{"formula": "trigonal Ta2ZrV2N5", "sg": "P3m1", "case": "keeping the Ta2NbV2N5 lattice", "xc": "PBEsol", "300 K lattice-scattering resistivity in the basal plane [μΩ-cm]": 18.87, "c-axis ρe-ph at 300 K [μΩ-cm]": 149.9, "electron-phonon coupling parameter": 0.238, "electron mean free path (EMFP) at 300 K [nm]": 15.94}
{"formula": "tetragonal LaCuP", "sg": "I41md", "case": "keeping the LaRhP lattice", "xc": "r2SCAN", "300 K lattice-scattering resistivity in the basal plane [μΩ-cm]": 89.64, "c-axis ρe-ph at 300 K [μΩ-cm]": 122.1, "electron-phonon coupling parameter": 0.706, "electron mean free path (EMFP) at 300 K [nm]": 2.496}